{"compound": "SrAl2Cl8", "space_group": "I41/acd", "method": "r²SCAN+rVV10 shifted to the HSE06 gap", "refractive index n (λ → ∞)": 1.62, "electronic part of the relative permittivity (εel)": 2.61, "index of refraction at 589 nm": 1.63, "optical birefringence (λ → ∞)": 0.004, "birefringence value (Δn) at λ = 589 nm": 0.004, "reciprocal dispersive power": 51}
{"compound": "potassium barium titanium fluoride (KBaTiF6)", "space_group": "C2/c, no. 15", "method": "r²SCAN+U shifted to the HSE06 gap", "refractive index n (λ → ∞)": 1.44, "electronic part of the relative permittivity (εel)": 2.09, "index of refraction at 589 nm": 1.45, "optical birefringence (λ → ∞)": 0.015, "birefringence value (Δn) at λ = 589 nm": 0.015, "reciprocal dispersive power": 75}
{"compound": "C26H36Cd2N2Se6", "space_group": "P-1, no. 2", "method": "r²SCAN+rVV10 shifted to the HSE06 gap", "refractive index n (λ → ∞)": 1.89, "electronic part of the relative permittivity (εel)": 3.58, "index of refraction at 589 nm": 1.97, "optical birefringence (λ → ∞)": 0.220, "birefringence value (Δn) at λ = 589 nm": 0.265, "reciprocal dispersive power": 14}
{"compound": "C16H14MnN8", "space_group": "P21/c", "method": "r²SCAN+rVV10 shifted to the HSE06 gap", "refractive index n (λ → ∞)": 1.70, "electronic part of the relative permittivity (εel)": 2.90, "index of refraction at 589 nm": 1.73, "optical birefringence (λ → ∞)": 0.174, "birefringence value (Δn) at λ = 589 nm": 0.186, "reciprocal dispersive power": 34}
{"compound": "N2TeS2", "space_group": "C2/m", "method": "r²SCAN+rVV10 shifted to the HSE06 gap", "refractive index n (λ → ∞)": 3.11, "electronic part of the relative permittivity (εel)": 9.70, "index of refraction at 589 nm": 3.82, "optical birefringence (λ → ∞)": 0.609, "birefringence value (Δn) at λ = 589 nm": 1.301, "E_onset (direct absorption, α = 1/μm) [eV]": 1.80}
{"compound": "strontium manganese nitride (Sr2MnN3)", "space_group": "Cmce, no. 64", "method": "r²SCAN shifted to the HSE06 gap", "refractive index n (λ → ∞)": 2.73, "electronic part of the relative permittivity (εel)": 7.46, "index of refraction at 589 nm": 3.13, "optical birefringence (λ → ∞)": 0.118, "birefringence value (Δn) at λ = 589 nm": 0.824, "E_onset (direct absorption, α = 1/μm) [eV]": 1.68}
{"compound": "Li2MnSiO4", "space_group": "Pmn21", "method": "r²SCAN+U shifted to the HSE06 gap", "refractive index n (λ → ∞)": 1.68, "electronic part of the relative permittivity (εel)": 2.81, "index of refraction at 589 nm": 1.69, "optical birefringence (λ → ∞)": 0.016, "birefringence value (Δn) at λ = 589 nm": 0.018, "reciprocal dispersive power": 54}
{"compound": "rubidium indium bromide (Rb3InBr4)", "space_group": "I4/mmm, no. 139", "method": "r²SCAN+rVV10 shifted to the HSE06 gap", "refractive index n (λ → ∞)": 1.81, "electronic part of the relative permittivity (εel)": 3.27, "index of refraction at 589 nm": 1.89, "optical birefringence (λ → ∞)": 0.038, "birefringence value (Δn) at λ = 589 nm": 0.071, "reciprocal dispersive power": 12}
{"compound": "Rb5Ti2F12", "space_group": "P1", "method": "r²SCAN+U shifted to the HSE06 gap", "refractive index n (λ → ∞)": 1.46, "electronic part of the relative permittivity (εel)": 2.12, "index of refraction at 589 nm": 1.46, "optical birefringence (λ → ∞)": 0.010, "birefringence value (Δn) at λ = 589 nm": 0.011, "E_onset (direct absorption, α = 1/μm) [eV]": 6.23}
{"compound": "rubidium selenide (Rb2Se2)", "space_group": "P-62m, no. 189", "method": "r²SCAN+rVV10 shifted to the HSE06 gap", "refractive index n (λ → ∞)": 1.88, "electronic part of the relative permittivity (εel)": 3.53, "index of refraction at 589 nm": 1.96, "optical birefringence (λ → ∞)": 0.323, "birefringence value (Δn) at λ = 589 nm": 0.376, "E_onset (direct absorption, α = 1/μm) [eV]": 3.92}
{"compound": "Ca2GeO4 (dicalcium germanate)", "space_group": "P2_1/c, no. 14", "method": "r²SCAN shifted to the HSE06 gap", "refractive index n (λ → ∞)": 1.78, "electronic part of the relative permittivity (εel)": 3.17, "index of refraction at 589 nm": 1.80, "optical birefringence (λ → ∞)": 0.024, "birefringence value (Δn) at λ = 589 nm": 0.025, "reciprocal dispersive power": 50}
{"compound": "Ag2Br2CsI", "space_group": "P2_1/m, no. 11", "method": "r²SCAN+rVV10 shifted to the HSE06 gap", "refractive index n (λ → ∞)": 1.97, "electronic part of the relative permittivity (εel)": 3.90, "index of refraction at 589 nm": 2.04, "optical birefringence (λ → ∞)": 0.058, "birefringence value (Δn) at λ = 589 nm": 0.080, "reciprocal dispersive power": 18}